DFT results

AM05 run on MoSn3S4Te4 (No. 8), neutral Mo interstitial (Mo_{i}), 24-atom cell finished: density of states within about 0.4 eV of the Fermi level = 0.373 states/eV per atom
HSE06 run on MnNi4Ge (No. 12), (100)-oriented surface, 15.0 Å film finished: density of states within about 0.2 eV of the Fermi level = 0.254 states/eV per atom, spin polarisation near the Fermi level = 2.67 %, largest spin moment on one atom = 3.905 μB
LAK run on NaHCN2 (Pbcm) finished: calculated widest gap near the Fermi level = 4.383 eV, calculated gap between filled and empty levels = 4.383 eV
r2SCAN run on SiO2 (silica) (No. 14) finished: shortest distance between two atoms = 1.609 Å